DFT results

## rhombohedral ordered In0.75Ga0.25Te0.5Se0.5 (R3m), -1.2% biaxial strain parallel to (0001)
rev-vdW-DF2 results
E(ε) − E(0): 1.967 meV per atom
average of the two in-plane principal stresses (tension taken as positive): -0.820 GPa

## Lu2Sc6SbAs7 (Imm2), +1% uniaxial strain along [010]
r2SCAN results
E(ε) − E(0): 0.967 meV per atom
uniaxial normal stress (compression negative): 1.587 GPa

## Rb2LiAsF6 (Fm-3m), -1.2% uniaxial strain along [001]
r2SCAN+D3(BJ) results
E(ε) − E(0): 0.609 meV per atom
uniaxial normal stress (compression negative): -0.648 GPa

## hexagonal In3AuAl3Ge2 (P-62m), +1.2% biaxial strain parallel to (10-10)
MACE-MPA-0 (machine-learned potential) results
E(ε) − E(0): 0.906 meV per atom
average of the two in-plane principal stresses (tension taken as positive): 0.581 GPa

## Lu6O3N2 (C2/m), +1.5% biaxial strain in the (100) plane
r2SCAN results
remark: doubtful
E(ε) − E(0): 6.127 meV per atom

## orthorhombic Cd3STe2 (Imm2), -2% biaxial strain parallel to (001)
WC results
E(ε) − E(0): 2.989 meV per atom
average of the two in-plane principal stresses (tension taken as positive): -0.804 GPa

## monoclinic CuHg2InS4 (Cm), (100) in-plane biaxial strain of -3.6%, no out-of-plane cell relaxation
r2SCAN results
E(ε) − E(0): 28.01 meV per atom
average of the two in-plane principal stresses (tension taken as positive): -5.482 GPa

## 3R-ScCuO2, +3% biaxial strain parallel to (11-20)
rigid-ion Morse (force field) results
E(ε) − E(0): 26.03 meV per atom
average of the two in-plane principal stresses (tension taken as positive): 10.19 GPa

## rhombohedral B6As (R-3m), shear strain of +1.5% between the [0001] and [11-20] directions
PBEsol results
E(ε) − E(0): 1.128 meV per atom
shear component of the stress tensor: 2.622 GPa

## rhombohedral BiAlO3 (R3c), +1.2% uniaxial strain along [11-20]
PET-MAD-S 1.6 (machine-learned potential) results
E(ε) − E(0): 0.921 meV per atom
uniaxial normal stress (compression negative): 2.445 GPa

## tetragonal Cs2ScI5 (P4/mmm), -1.5% [001] uniaxial strain
r2SCAN results
E(ε) − E(0): 1.183 meV per atom
uniaxial normal stress (compression negative): -0.483 GPa

## tetragonal UAuSb2 (P4/nmm), (001) in-plane biaxial strain of +3%, no out-of-plane cell relaxation
PBEsol results
remark: doubtful
E(ε) − E(0): 26.02 meV per atom

## orthorhombic ordered Ta0.5Nb0.5Pd2 (Cmmm), -2% biaxial strain parallel to (001)
r2SCAN results
remark: doubtful
E(ε) − E(0): 18.71 meV per atom

## AlB2-type CrB2 (P6/mmm), +1% [0001] uniaxial strain
SevenNet-l3i5 (machine-learned potential) results
E(ε) − E(0): 0.748 meV per atom
uniaxial normal stress (compression negative): 3.149 GPa

## tetragonal PdNiSn2 (P4mm), +3% biaxial strain parallel to (001)
PET-OMat-S (machine-learned potential) results
E(ε) − E(0): 14.09 meV per atom
average of the two in-plane principal stresses (tension taken as positive): 3.992 GPa

## rhombohedral Rb2CaSe2O8 (R-3m), (0001) in-plane biaxial strain of -2.25%, no out-of-plane cell relaxation
PBEsol results
E(ε) − E(0): 6.350 meV per atom
average of the two in-plane principal stresses (tension taken as positive): -2.711 GPa